{"formula": "N out-diffusion at the Rh(110) surface", "case": "1.6 nitrogen atoms per square nanometer, reaching the best surface site from the best buried site no deeper than 2.15 Å", "xc": "RPBE on rescaled rev-vdW-DF2 geometries", "remark": "not checked against measurements; not the effective barrier, as the route passes a lower minimum that would trap the atom", "transition-state energy relative to the initial state, excluding zero-point energy [eV]": 0.03}